Calculated properties

HSE predicts that a (110)-oriented surface of In$_{2}$SnBr$_{2}$I$_{2}$ [C2/m] (12.4 Å film) has a γ$_{surf}$ of 0.08 J/m2.
HSE predicts that the (100) surface of Pd3Cu7 [C2/m] (12.9 Å film) (remark: doubtful: it includes the strain energy of another functional's geometry) has a γ$_{surf}$ of 1.52 J/m2.
r²SCAN gives a (010)-oriented surface of InAl$_{2}$N$_{3}$ [Cc] (14.6 Å film) a γ$_{surf}$ of 2.05 J/m2.
PET-OMat-S (machine-learned potential) gives the (100) surface of SrAg2GeSi [I4mm] (8.7 Å film) a γ$_{surf}$ of 0.79 J/m2.
GGA-PBEsol predicts that a (11-20)-oriented surface of CoPt$_{3}$Ni$_{3}$ [R3m] (6.6 Å film) has a γ$_{surf}$ of 2.36 J/m2.
AM05 predicts that a (100)-oriented surface of Fe$_{4}$Pd$_{4}$Ni$_{5}$ [I4/m] (14.0 Å film) (remark: doubtful: it includes the strain energy of another functional's geometry) has a γ$_{surf}$ of 2.40 J/m2.
r²SCAN gives a (110)-oriented surface of Au$_{5}$Ag$_{2}$ [C2/c] (9.3 Å film) a γ$_{surf}$ of 1.01 J/m2.
r²SCAN predicts that the (100) surface of Rh8Sn [I4/mmm] (8.1 Å film) has a γ$_{surf}$ of 2.36 J/m2.
GGA-PBEsol predicts that a (100)-oriented surface of PdZn$_{8}$ [I4/mmm] (8.1 Å film) has a γ$_{surf}$ of 1.11 J/m2.
BEEF-vdW gives a (010)-oriented surface of Ta$_{3}$Mo [P2$_{1}$/m] (6.9 Å film) (remark: doubtful: it includes the strain energy of another functional's geometry) a γ$_{surf}$ of 2.70 J/m2.
GGA-PBEsol gives the (100) surface of TbAgTe2 [P-421m] (13.9 Å film) (remark: not the ground state) a γ$_{surf}$ of 0.45 J/m2.
r²SCAN gives the (010) surface of Ba2SrTaO6 [C2/m] (12.1 Å film) a γ$_{surf}$ of 0.93 J/m2.
HSEsol gives the (001) surface of Pb2CdS3 [Immm] (6.1 Å film) (remark: doubtful: it includes the strain energy of another functional's geometry) a γ$_{surf}$ of 0.61 J/m2.
r2SCAN+rVV10 predicts that a (101)-oriented surface of Nb$_{4}$AlB [P4/mcc] (7.7 Å film) has a γ$_{surf}$ of 2.91 J/m2.
GGA-PBEsol gives the (10-10) surface of Pd5Zn [P-62m] (4.1 Å film) a γ$_{surf}$ of 1.97 J/m2.
GGA-PBEsol gives the (100) surface of BaBi5 [Immm] (5.1 Å film) a γ$_{surf}$ of 0.27 J/m2.